Calculations on an O atom (bonded to 2 In and 1 Ga; 3.13 Å from the defect) at interstitial H (charge -1; as H on metal; nearest metals Zn at 1.6 Å, Ga at 1.9 Å, Zn at 2.7 Å, Zn at 3.0 Å and Zn at 3.6 Å) in amorphous InGaZnO4 (a-InGaZnO4) with r2SCAN meta-GGA (remark: such values missed their lab check; a learned potential made the glass; usually not the lowest form at this charge; the sign means little, as η is near 1) yield a nuclear quadrupole coupling constant C_Q of ¹⁷O of 3.97 MHz and a quadrupolar asymmetry parameter η_Q of 0.98.